DFT results

* 4H-carborundum, B_Si-Cl_C, 4H polytype, charge 0, on the C site with 4 Si at 1.88 to 1.90 Å and the Si site with 4 C at 1.88 to 1.89 Å, atom: Si with 3 C at 1.85 Å and 3 Si at 2.48 to 2.49 Å, 2.6 Å from the defect: r2SCAN ΔSCF (remark: such values missed their lab check; the frozen core may make Si's shifts 10 to 20% too large) Si 2p core-level shift relative to the same site in the perfect crystal -1.20 eV, Si 2p BE shift referenced to the mean over Si sites in the pristine host -1.22 eV, initial-state contribution to the Si 2p core-level shift relative to the same site in the perfect crystal -0.70 eV, ΔE_B(Si 2p) due to final-state effects (vs. the same site in the pristine host) -0.50 eV
* dielectric stack of HfO2 on nitrided SiO2 on the (001) surface of silicon, Si atom (bonded to 1 F at 1.60 Å, 1 O at 1.64 Å and 2 Si at 2.35 Å; bonded to the added F; 0.5 Å into the Si from the Si/SiO2 interface at the channel's lower face) at a Si dangling bond (backed by two Si and one O) with added F (charge 0; 0.2 Å into the amorphous SiO2 from the Si/SiO2 interface at the channel's lower face) in a stack: HSE06 ΔSCF (remark: atoms' shifts narrowly missed their lab check; one small model of the interface; the frozen core made Si's shifts 12% too large in test molecules) Si 2p XPS chemical shift from the mean binding energy inside the defect-free silicon 2.08 eV
* Si3N4/GaN (polar faces), Si atom (bonded to 4 N at 1.70 to 1.78 Å; 3.4 Å from the defect's centre; 3.2 Å into the amorphous Si3N4 from the interface at the N face (000-1) of GaN) at an N vacancy (charge +1; 4.0 Å into the amorphous Si3N4 from the interface at the N face (000-1) of GaN) in a stack: HSE06 ΔSCF (remark: atoms' shifts narrowly missed their lab check; one small model of the interface; the frozen core made Si's shifts 12% too large in test molecules) core-level shift (CLS) of Si 2p from its mean binding energy inside the pristine (defect-free) amorphous Si3N4 0.39 eV
* nitrogen-containing SiO2 on the ±(0001) surfaces of 4H-SiC, Si atom (bonded to 2 O at 1.64 to 1.66 Å, 1 C at 2.00 Å and 1 Si at 2.53 Å; 1.4 Å from the defect's centre; 1.3 Å into the amorphous SiO2 from the interface at the C face (000-1) of 4H-SiC) at an O vacancy (charge 0; 1.5 Å into the amorphous SiO2 from the interface at the C face (000-1) of 4H-SiC) in a stack: PBEsol ΔSCF on HSE06 geometries (remark: atoms' shifts narrowly missed their lab check; one small model of the interface; the frozen core made Si's shifts 12% too large in test molecules; includes this model's interface dipole) shift in the silicon 2p core-electron binding energy from its mean inside the pristine 4H-SiC 1.45 eV, initial-state Si 2p CLS vs. the mean line of the defect-free 4H-SiC interior 1.09 eV, final-state term of ΔBE(Si 2p) vs. avg. BE inside defect-free 4H-SiC 0.36 eV
* HfO2/SiO2 on strained Si0.75Ge0.25(001) with the in-plane lattice constant of Si, Si atom (bonded to 1 H at 1.50 Å, 2 Si at 2.34 to 2.35 Å and 1 Ge at 2.40 Å; bonded to the added H; 1.5 Å into the Si0.75Ge0.25 from the Si0.75Ge0.25/SiO2 interface at the channel's upper face) at a Si vacancy with added 3 H (charge -1; 3.2 Å into the Si0.75Ge0.25 from the Si0.75Ge0.25/SiO2 interface at the channel's upper face) in a stack: HSE06 ΔSCF (remark: atoms' shifts narrowly missed their lab check; one small model of the interface; the alloy is an ordered stand-in; the frozen core made Si's shifts 12% too large in test molecules) Si 2p core-level shift relative to the mean binding energy inside defect-free Si0.75Ge0.25 -0.57 eV
* (110) silicon with a nitrided SiO2 dielectric, Si atom (bonded to 3 O at 1.60 to 1.61 Å and 1 N at 1.73 Å; bonded to the added O; 0.8 Å into the amorphous SiO2 from the interface) at an N dangling bond (backed by two Si) with O in place of the N (charge 0; 0.1 Å into the amorphous SiO2 from the interface) in a stack: r2SCAN ΔSCF on HSE06 geometries (remark: atoms' shifts narrowly missed their lab check; one small model of the interface; the frozen core made Si's shifts 12% too large in test molecules) Si 2p core-level shift relative to the same atom in the defect-free structure 0.36 eV
* amorphous HfO2 on amorphous SiO2, Si atom (bonded to 4 O at 1.59 to 1.70 Å; 2.7 Å from the defect's centre; 1.6 Å into the amorphous SiO2 from the interface) at an O vacancy with added 2 H (charge +4; 0.3 Å into the amorphous HfO2 from the interface) in a stack: PBEsol ΔSCF on HSE06 geometries (remark: atoms' shifts narrowly missed their lab check; one small model of the interface; includes a wider rearrangement of the stack; an unsure alignment; the passivant doesn't stay bonded at the defect; the frozen core made Si's shifts 12% too large in test molecules) Si 2p core-level shift relative to the same atom in the defect-free structure 2.14 eV, Si 2p binding-energy shift excluding final-state screening, vs. the same atom with no defect 2.06 eV, final-state component of the Si 2p CLS vs. the same atom in the defect-free cell 0.08 eV
* orthorhombic Hf0.5Zr0.5O2(100) on amorphous SiO2, Si atom (bonded to 4 O at 1.56 to 1.87 Å; 1.6 Å from the defect's centre; 4.6 Å into the amorphous SiO2 from the interface) at an O vacancy (charge +2; 5.7 Å into the amorphous SiO2 from the interface) in a stack: PBEsol ΔSCF on HSE06 geometries (remark: atoms' shifts narrowly missed their lab check; one small model of the interface; the alloy is an ordered stand-in; includes a wider rearrangement of the stack; the frozen core made Si's shifts 12% too large in test molecules) core-level shift (CLS) of Si 2p from its mean binding energy inside the pristine (defect-free) amorphous SiO2 1.55 eV, initial-state contribution to the Si 2p core-level shift relative to the mean line position inside defect-free amorphous SiO2 1.71 eV, final-state shift ΔE_FS(Si 2p) vs. the mean line inside a-SiO2 without the defect -0.16 eV
* bilayer model 2 of a-SiO2 on top of a-InGaZnO4, Si atom (bonded to 3 O at 1.62 to 1.63 Å and 1 Si at 2.37 Å; 1.2 Å from the defect's centre; 5.2 Å into the amorphous SiO2 from the interface) at an O vacancy (charge 0; 5.7 Å into the amorphous SiO2 from the interface) in a stack: PBEsol ΔSCF on HSE06 geometries (remark: atoms' shifts narrowly missed their lab check; one small model of the interface; the frozen core made Si's shifts 12% too large in test molecules) core-level shift (CLS) of Si 2p from its mean binding energy inside the pristine (defect-free) amorphous SiO2 -0.61 eV, initial-state contribution to the Si 2p core-level shift relative to the mean line position inside defect-free amorphous SiO2 -0.22 eV, final-state shift ΔE_FS(Si 2p) vs. the mean line inside a-SiO2 without the defect -0.39 eV
* pseudomorphic Si0.5Ge0.5/Si(001), Si atom (bonded to 3 Si at 2.35 to 2.63 Å and 1 Ge at 2.40 Å; 2.1 Å from the defect's centre; 2.1 Å into the Si0.5Ge0.5 from the interface) at a Ge vacancy (charge -2; 3.5 Å into the Si0.5Ge0.5 from the interface) in a stack: HSE06 ΔSCF (remark: atoms' shifts narrowly missed their lab check; one small model of the interface; the frozen core made Si's shifts 12% too large in test molecules) Si 2p core-level shift relative to the same atom in the defect-free structure -0.74 eV
* SiO2 on strained Si0.5Ge0.5(001) lattice-matched in plane to Si, Si atom (bonded to 1 H at 1.47 Å, 2 O at 1.62 to 1.76 Å and 1 Si at 2.31 Å; bonded to the added H; 0.2 Å into the Si0.5Ge0.5 from the interface) at interstitial H (charge +1; 0.4 Å into the amorphous SiO2 from the interface) in a stack: r2SCAN ΔSCF on HSE06 geometries (remark: atoms' shifts narrowly missed their lab check; one small model of the interface; the alloy is an ordered stand-in; includes a wider rearrangement of the stack; the frozen core made Si's shifts 12% too large in test molecules) Si 2p core-level shift relative to the same atom in the defect-free structure 0.54 eV
* Si(001)/SiO2/Hf0.5Zr0.5O2 stack, Si atom (bonded to 3 O at 1.65 to 1.66 Å and 1 Si at 2.49 Å; 1.4 Å from the defect's centre; 2.8 Å into the amorphous SiO2 from the Si/SiO2 interface at the channel's lower face) at an O vacancy (charge 0; 1.7 Å into the amorphous SiO2 from the SiO2/Hf0.5Zr0.5O2 interface nearest the channel's lower face) in a stack: HSE06 ΔSCF (remark: atoms' shifts narrowly missed their lab check; one small model of the interface; the frozen core made Si's shifts 12% too large in test molecules) Si 2p core-level shift relative to the same atom in the defect-free structure -0.67 eV